Simulation summary

| crystal | space group | theory | highest electromechanical coupling k² in the thickness-shear mode [%] | largest thin-film piezoelectric coefficient e_31,f [C m⁻²] | energy-harvesting figure of merit FOM_max [GPa] |
|---|---|---|---|---|---|
| Tl2MnSnTe4 | I-42m | r2SCAN+rVV10 and PBEsol+U | 0.1 | 0.08 | 0.02 |
| V4Co5As5 | I-4 | r2SCAN meta-GGA | 3.0 | 1.00 | 3.4 |
| lithium thiogallate | Pna21 | r2SCAN meta-GGA | 1.7 | 0.24 | 0.89 |
| R-phase bismuth ferrite | - | PBEsol+U | 31.6 | 3.61 | 20.9 |
| Tl3SbS3 | R3m | r2SCAN+rVV10 and r2SCAN | 1.6 | 0.12 | 0.07 |
| Nb3SBr7 | P3m1 | r2SCAN+rVV10 and r2SCAN | 1.9 | 0.17 | 0.4 |
| La4Bi2O9 | P1 | r2SCAN meta-GGA | 21.5 | 1.43 | 10.4 |
| CaLa2Se4 | I-42d | r2SCAN+rVV10 and r2SCAN | 1.9 | 0.42 | 0.92 |